First-principles data

chalcopyrite SnZnAs2, at 3 GPa
functional: DFT (PBE)
volumetric change: -4.879 %

NbYMg2O6 (Cc, monoclinic)
functional: TPSS
theoretical Eg: 3.6 eV